Compound; Theory; TS Si···H distance (bond cleavage) [Å]; Magnitude of the imaginary vibrational wavenumber at the saddle point, slab kept rigid [1/cm]; net adsorbate charge at the transition state from Bader analysis [e]; E_ZPE(TS) − E_ZPE(IS) [eV]
dissociation of adsorbed SiH2 into adsorbed SiH and H on Si/Ti-terminated C54 TiSi2(131) (a < b < c setting); rev-vdW-DF2; 2.15; 604; -0.61; -0.08